Computed values

An O atom (neighbours Ga at 1.90 Å (which has 4 O), Zn at 1.96 Å (5 O), In at 2.07 Å (4 O); 2.66 Å from the defect) at an O vacancy (charge 0; the missing O was bonded to 4 In; nearest metals In at 2.0 Å, In at 2.1 Å, In at 2.5 Å, In at 2.5 Å and Ga at 3.5 Å) in low-density amorphous structure of InGaZnO4 at 5.53 grams per cubic centimetre was studied in HSE06 ΔSCF on r²SCAN geometries (remark: not checked against measurements; a learned potential made the glass), where its O 1s core-level binding energy shift relative to the O average in the defect-free film equals 0.28 eV.